Compound  Symmetry  Method  Remark  Result
Sm₂As₄O₉  P-1  r2SCAN  4f levels left out  energy above the hull (EAH) 2 meV per atom; density ρ 5.34 g/cm3
K₂AgCaBr₅  Cmc2₁  r2SCAN+rVV10  -  electron mass parallel to the a-axis 0.32 m_0; electron effective mass along c 0.36 m_0; b-axis electron effective mass 0.47 m_0